Simulation summary

AgI (P63mc) by hybrid DFT (HSE06) -> computed smallest direct band-gap energy Eg,dir 2.53 eV, computed Eg (with SOC) 2.20 eV, computed min. direct gap (incl. SOC) 2.20 eV; vs experiment: AgI (wurtzite, P63mc): band gap 2.8 eV (300 K)
tetragonal Sc4FeCu (P4/mmm, no. 123) by DFT (r2SCAN) -> magnetic moment per atom 0.00 Bohr magnetons per atom
K2CdZrSe4 (P2/m) by r²SCAN+rVV10 -> Bader partial charge averaged over K sites 0.79 e, Bader partial charge averaged over Cd sites 0.90 e, Bader partial charge averaged over Zr sites 2.10 e, Bader partial charge averaged over Se sites -1.14 e
triclinic C8H5Mn2NO8 (P-1, no. 2) by r²SCAN+rVV10 -> magnetic moment per atom 0.00 Bohr magnetons per atom
cubic TiFeCuGa (F-43m, no. 216) by DFT (r2SCAN) -> number of electrons in occupied 3d states per Ti atom 3.0, occupied Ti 3d band centre relative to EF -1.90 eV, number of electrons in occupied 3d states per Fe atom 6.9, occupied Fe 3d band centre relative to EF -1.80 eV, number of electrons in occupied 3d states per Cu atom 9.6, occupied Cu 3d band centre relative to EF -3.79 eV
monoclinic CaMn2Cl6 (C2/m, no. 12) by r²SCAN + spin-orbit coupling -> magnetocrystalline anisotropy constant 0.055 MJ/m³, magnetic anisotropy energy (MAE) 0.037 meV per magnetic atom, spin contribution to the magnetization 0.53 T
orthorhombic Nb4V2Si5 (Ibam, no. 72) by DFT (r2SCAN) -> ε2^inter(3 eV) 16, ε2^inter(5 eV) 10
orthorhombic Tl2InMoF6 (Pmmn, no. 59) by hybrid DFT (HSE06) -> computed smallest direct band-gap energy Eg,dir 2.84 eV